{"formula": "AlH(CH3)2 on Al/Sc-terminated Al3Sc(111) in the presence of preadsorbed bromine (8.6 × 10¹⁴ atoms/cm²)", "case": "lateral cell area: 1.16 nm²", "xc": "rev-vdW-DF2", "minimum adsorbate–surface H–Sc distance [Å]": 1.98, "Al–C bond length in the adsorbate [Å]": 1.96, "Al–H bond length in the adsorbate [Å]": 1.79}